At the r2SCAN level, amorphous Al50Si30Zr20 oxide (remark: a learned potential made the glass) shows an ε_s of 9.18. According to r2SCAN, amorphous Al0.84Hf0.16O1.58 (remark: a learned potential made the glass) has an ε_s of 9.72. According to r2SCAN, amorphous La0.59Si0.36Al0.05OxNy (N/(N+O) = 0.21) (remark: a learned potential made the glass) has an ε_s of 18.5. According to r2SCAN, amorphous Al0.67B0.2Si0.13O1.565 (remark: a learned potential made the glass) has an ε_s of 7.23. According to r2SCAN, amorphous Ti37Ta33Nb30 oxide (remark: a learned potential made the glass) has an ε_s of 21.9. At the r2SCAN level, amorphous Ti0.74Si0.26O2 (remark: a learned potential made the glass) shows an ε_s of 16.0. At the r2SCAN level, amorphous Si0.81Zn0.19O1.81 (remark: a learned potential made the glass) shows an ε_s of 4.72. According to r2SCAN, amorphous Hf0.85Si0.15O2 (remark: a learned potential made the glass) has an ε_s of 15.6.